| Compound | Space group | System | Functional | Remark | Result |
|---|---|---|---|---|---|
| amorphous NbSi2 | - | melt-quenched | GGA-PBEsol | a learned potential made the glass | min. Nb–Nb NN distance 2.74 Å; d_min(Nb–Si) 2.41 Å; min. Si–Si NN distance 2.26 Å |
| Al3Nb | I4/mmm, tetragonal | randomly located aluminum vacancy defects (V_Al), D0_22 phase, defects on 8% of Al sites, or 6.2 per 100 total sites | GGA-PBEsol | - | smallest nearest-neighbour separation between niobium atoms 2.59 Å; minimum Nb–Al nearest-neighbor distance 2.59 Å; smallest nearest-neighbour separation between aluminum atoms 2.51 Å |